Computed values

Q: What does r2SCAN+rVV10 give for atomic Cl adsorbed on bare anatase TiO2(001) (surface concentration 0.78E14 cm-2) (remark: the real surface's reconstruction is left out; a bond of the surface opens)?
A: The shortest bond from adsorbate Cl to surface Ti is 2.43 Å.